Task: estimate the DFT (r2SCAN) result for an O atom (bonded to 2 In and 1 Ga; 2.79 Å from the defect) at an O vacancy (charge +2; the missing O was bonded to 1 In, 1 Ga and 1 Zn; nearest metals Zn at 2.3 Å, In at 2.6 Å, Ga at 2.7 Å, Zn at 3.2 Å and In at 3.4 Å) in amorphous InGaZnO4 (remark: such values missed their lab check; a learned potential made the glass).
Answer: ¹⁷O C_Q 5.14 MHz and quadrupolar asymmetry 0.79